Simulation summary

According to PBEsol, the band of the antisymmetric Mo-O stretch of O bonded to Mo (mixed with the bend of OH bonded to Ge; one mode per cell) at the reacting site after the step O-H* + MoO2Cl2 → O-MoO2Cl* + HCl on Ge(100)-(2×1), with one OH and one H on each dimer, and every OH on the same side of the row (1.3 nm² cell) (remark: the product may have lower forms) has a vibrational frequency in the harmonic approximation of 931 cm-1.
According to r2SCAN+rVV10, dicobalt hexacarbonyl tert-butylacetylene adsorbed on dried amorphous SiO2, with strained, exposed Si and 1.4 free OH per nm² (coverage 0.69 per nm², intact) (remark: one small patch, and a learned potential made the glass; the surface is metastable, as it has a lower form) has a total Bader charge summed over the adsorbate atoms, net of nuclear charge of 0.00 e and a vacuum level shift upon adsorption of -0.50 eV.
At the HSE06+D3(BJ)//r2SCAN+rVV10 level, a 2-atom Ir cluster on bare bixbyite In2O3(111) (best structure found, including reacted configurations) (remark: the same calculation in r2SCAN+rVV10 missed its lab check; it reacts with the surface, and a lower structure may well be missing) shows an E$_{b}$ = [n E$_{adatom}$/slab − E$_{cluster}$/slab − (n − 1) E$_{slab}$]/n of 0.51 eV and an average binding energy per atom of the supported cluster, free-atom reference (positive = bound) of 4.58 eV.
At the HISS level, C_O near the interface of an a-SiO$_{2}$ layer on a-InGaZnO$_{4}$ (model #2) (a-InGaZnO$_{4}$ side of interface 1, d = 2.0 Å) (remark: one site in one model; a metastable level in HSE06; the glass itself may hold the carrier; a nearby site is lower; a lower state of another sort isn't counted; includes a wider rearrangement of the stack; the same calculation in HSE06 missed its lab check) shows an E$_{t}$ − E$_{v}$ (+2/+1), a-InGaZnO$_{4}$ of 2.95 eV.
According to PBEsol + non-self-consistent spin-orbit coupling on rescaled r2SCAN geometries, a free-standing 0.64 nm diameter [111] nanowire of RhSi (space group P213) (20 atoms per repeat, as Rh10Si10) has an electronic DOS per atom at the Fermi energy (smearing applied, Fermi energy in the bandgap) of 0.204 states/(eV atom).
At the RPBE//rev-vdW-DF2 level, CHOH(ads) → HCO(ads) + H(ads) on NiSi(010) (Ni/Si termination, b < a < c) shows a barrier height from the adsorbed reactant to the transition state of 0.70 eV.
At the r2SCAN level, an In atom (bonded to 5 O; to 6 O without the defect; 2.82 Å from the defect) at an O vacancy (charge +2; the missing O was bonded to 3 In and 1 Ga; nearest metals In at 2.2 Å, In at 2.4 Å, Ga at 2.6 Å, In at 2.8 Å and In at 3.8 Å) in non-crystalline In–Ga–Zn oxide with [In]:[Ga]:[Zn] = 4:1:1 (remark: such values missed their lab check, which had only other elements; a learned potential made the glass) shows a ¹¹⁵In C_Q of 197 MHz and a quadrupole asymmetry parameter η of 0.40.
At the PBE0-D3(BJ) level, gaseous W(CO)5(SMe2) shows a dipole moment of 5.74 D, an E$_{HOMO}$ of -6.29 eV, a calculated E$_{gap}$ (HOMO-LUMO) of 4.46 eV, an E$_{ZPE}$ of 314.4 kJ mol⁻¹, a standard molar entropy at 298 K of 562 J/(mol K) and a harmonic frequency of the strongest IR band of 2049 cm-1.
At the PBE0-D3(BJ)//ωB97X-D3(BJ) level, the gas-phase dissociation Ru(C4H6)(CO)3 → Ru(CO)3 + 1,3-C4H6 (ligand: butadiene) (remark: not checked against measurements) shows a dissociation energy at 0 K of 2.75 eV.
According to rev-vdW-DF2//r2SCAN+rVV10, the reaction N-H* + SiH(NMe2)3 → N-Si(NMe2)3* + H2 (first ligand exchange) on β-Si$_{3}$N$_{4}$(0001) surface with 6.0 NH$_{2}$/nm² and 6.0 NH/nm² (surface cell area 1.50 nm²) (remark: r2SCAN+rVV10 missed its lab check on barriers; includes a rearrangement after desorption) has an overall reaction barrier, maximum energy rise from any state to a subsequent state, including product desorption of 1.98 eV.
According to ωB97M-V//ωB97X-D3(BJ), the gas-phase dissociation Pd(allyl)⁻ (rearranged) → Pd⁻ + allyl (remark: not checked against measurements) has a 0 K dissociation energy of 2.06 eV.
At the B2GP-PLYP-D3(BJ)//ωB97X-D3(BJ) level, the gas-phase ion-pair formation e⁻ + GeMe(NH2)3 → GeMe(NH2)2⁺ + NH2⁻ + e⁻ (remark: not checked against measurements) shows a minimum energy thermochemically required for the reaction at 0 K of 8.93 eV.
At the RPBE//r2SCAN+rVV10 level, the reaction RuCp2 → Ru(C5H5)* + C5H5* (dissociative adsorption) on adsorbate-free Rh(111) (surface cell area 0.99 nm²) (remark: r2SCAN+rVV10 missed its lab check on barriers; a barrierless path may exist; a higher saddle may lie on the way; a lower path may exist; crowded by its periodic images; its electronic state is in doubt; r2SCAN+rVV10's magnetism here may be an artefact; the saddle covers only a later part of the step; the saddle may be that of another motion) shows an activation barrier from the start of the path of 0.04 eV, a ΔE$_{TS}$ with reactants at infinite separation as reference of 0.78 eV, a reverse reaction barrier of 0.93 eV and an overall barrier height, largest energy difference between any state and a later, higher one of 0.78 eV.
According to r2SCAN+rVV10, the etch step Cl2(g) → 2 Cl (each on 1 Ni) (Cl2 breaking its Cl-Cl bond) on clean NiO(100) slab (surface unit cell of 1.38 nm²) (remark: not checked against measurements; a spin crossing wasn't calculated; no Hubbard U; no saddle was found) has an activation barrier relative to the initial state of 0.00 eV.
At the rev-vdW-DF2 level, the band of the bend of SiH bonded to three C (mixed with the motion of the slab's own bonds; skeletal bend at C bonded to four Si; the 3rd highest in wavenumber of 3 such; one mode per cell) at the reacting site after the step SiH4(g) → SiH3* + H* (at two bonded surface atoms (bare Si and bare C)) on otherwise H-covered 4H-SiC(11-20) (1.1 nm² cell) (remark: not checked against measurements; the product may have lower forms; less sure, as it couples to atoms that were held) shows an IR intensity per cell with the field normal to the surface of 0.6 km/mol.
At the ωB97X-D3(BJ) level, gaseous B(CH2Ph)Cl2⁻ (doublet, anion of: (benzyl)dichloroborane) shows a distance from the boron centre to a ligand carbon atom of 1.616 Å, a distance from the boron centre to a ligand chlorine atom of 1.864 Å, a θ(C–B–Cl) of 114 ° and an angle Cl-B-Cl of 112 °.
At the HSE06 level, a substitutional nitrogen impurity (N_O) in an amorphous oxide of In and Zn in the atomic ratio 2:1 (O site originally coordinated by two Zn at 1.94 and 2.03 Å and two In at 2.19 and 2.20 Å) (remark: a learned potential made the glass; not checked against measurements, and a related check on crystals missed; a single hole may be bound too weakly; one site in one model) shows an effective correlation energy U of -0.15 eV.
According to r2SCAN+rVV10, monoclinic (P21/c) ZrO2 with Al on 6.25% of the cation sites and V on 6.25% of the cation sites (stress-free, one quasi-random Zr28Al2V2O64 cell) has a mean Z* of Al of 3.40 e, a mean Z* of Zr of 5.32 e, a mean Z* of V of 5.60 e and a mean Z* of O of -2.61 e.
At the r2SCAN+rVV10 level, Ru(EtCp)2 adsorbed on amorphous Al2O3 with 7.2 OH per nm² (coverage 0.45 per nm², intact) (remark: not checked against measurements; one small patch, and a learned potential made the glass; the surface is metastable, as it has a lower form) shows an adsorption energy E$_{ads}$ (negative = exothermic) of -1.10 eV.
According to r2SCAN, an O atom (bonded to 1 In and 2 Ga at 1.86 to 2.03 Å) in amorphous InGaZnO4 of low density (5.24 g/cm³) (defect-free, quenched sample 4) (remark: such values missed their lab check; a learned potential made the glass) has a C_Q(¹⁷O) of 5.20 MHz and a quadrupole asymmetry parameter η of 0.35.
According to DD-RSH-CAM + a hydrogenic model with r2SCAN's band mass, a Sb atom occupying a Si lattice site ($\mathrm{Sb_{Si}}$) in beta-MoSi$_{2}$ (space group P6$_{2}$22, no. 180) (remark: an unsure finite-size correction; this method missed its lab check) has a (0/+) CTL above the VBM of 0.36 eV and a (0/+) CTL below the CBM of 0.00 eV.
According to r2SCAN, a Ga atom (bonded to 4 O; 3.51 Å from the defect) at interstitial H (charge +1; as a hydroxyl; nearest metals Ga at 2.3 Å, In at 2.5 Å, In at 2.5 Å, Ga at 2.7 Å and Ga at 2.9 Å) in a-InGaO (In:Ga = 1:2) (remark: such values missed their lab check; a learned potential made the glass) has a C_Q(⁷¹Ga) of -20.6 MHz and a quadrupole asymmetry parameter η of 0.75.
At the PBEsol level, Mo substituting for Ru at an ⟨a⟩-type edge dislocation on the prismatic plane in Ru (space group P6$_{3}$/mmc, no. 194) (b = 1/3⟨11-20⟩, line direction [0001], slip plane (1$\bar{1}$00), one defect per 8.5 Å of dislocation line) shows a nearest-neighbor distance of Mo in the bulk of 2.64 Å and a Löwdin atomic charge on Mo (bulk) of 0.18 e.
According to HISS, oxygen vacancy (V_O) close to the interface between amorphous ZrO$_{2}$ and amorphous Al$_{2}$O$_{3}$ (0.1 Å into the amorphous Al2O3 from interface 1, total charge 0, reaction: the O vacancy + H2 → 2 H on its cations) (remark: one path at one site in one model; the H2 is bound to the site; a doubtful saddle; no saddle lies above both ends; not checked against measurements) has an E$_{TS}$ − E(site⁰) − E(H$_{2}$, gas) of 0.74 eV.